tetragonal ordered CdS<sub>0.5</sub>Se<sub>0.5</sub> in P-4m2, tetragonal by DFT (PBE) => a 4.291 Å, length of lattice vector c 6.069 Å
triclinic AlAs<sub>6</sub>Ga<sub>3</sub>In<sub>2</sub> in P1, triclinic by r2SCAN meta-GGA => a 4.095 Å, lattice parameter b 6.752 Å, length of lattice vector c 10.85 Å
LiNbO2 in P63/mmc, Cl substituting for O, 1 in 16 by r2SCAN meta-GGA => a 2.923 Å, length of lattice vector c 10.67 Å, mean distance between the dopant and its 6 nearest neighbours 2.347 Å, relative variation of the volume per atom 3.933 %
HfZrGe2S2 in P4mm by r2SCAN meta-GGA => a 3.623 Å, length of lattice vector c 8.013 Å